First-principles data

crystal & system & method & remark & result \\
\hline
Si3H8(ads) → SiH3SiH2(ads) + SiH3(ads) on Si-terminated MoSi2(112) (tetragonal phase) precovered with 14.5×10¹⁴ F atoms/cm² & 1.24 nm² cell & r²SCAN+rVV10//rev-vdW-DF2 & the same calculation in rev-vdW-DF2 missed its lab check on clean surfaces' barriers; the surface itself rearranges; the layer rearranges into a lower form than its reference; the layer has a lower arrangement that the search missed; counts from the reactant's rearranged layer; may include a further rebuilding of the surface; no saddle, and the path may rise further & ΔE_max of the proposed path vs. adsorbed reactant 2.79 eV \\
reaction H2* → 2 H* on Ru(10-15) precovered with 3.0 tmm per nm² & 1.35 nm² cell, tmm: trimethylenemethane & optB88-vdW//rev-vdW-DF2 & the same calculation in rev-vdW-DF2 missed its lab check on clean surfaces' barriers; the search may have missed a lower arrangement of the layer; no saddle was found on the path & ΔE_max of the proposed path vs. adsorbed reactant 0.09 eV; E_max(proposed path) − E(separately adsorbed products) 0.73 eV; highest energy on the proposed pathway, relative to the vapour-phase reactant -0.20 eV; peak energy shift ΔE_peak vs. the clean surface (proposed path, gas-referenced energies) 0.23 eV \\
the reaction AlH3(N(CH3)3)* → AlH3* + N(CH3)3* on Al/Co-terminated CoAl(110) precovered with 6.6 Cl per nm² & 0.91 nm² cell & optB88-vdW//rev-vdW-DF2 & the same calculation in rev-vdW-DF2 missed its lab check on clean surfaces' barriers; the layer rearranges into a higher form than its reference, and a lower one may exist; no saddle was found on the path & ΔE_max of the proposed path vs. adsorbed reactant 1.01 eV \\
the reaction Ti(CH3)2Cp2* → Ti(CH3)Cp2* + CH3* on Si-terminated C54-TiSi2(111) precovered with 2.8 (Cp) per nm² & 1.82 nm² cell & r²SCAN+rVV10//rev-vdW-DF2 & the same calculation in rev-vdW-DF2 missed its lab check on clean surfaces' barriers; no saddle, and the path may rise further & ΔE_max of the proposed path vs. adsorbed reactant 0.21 eV \\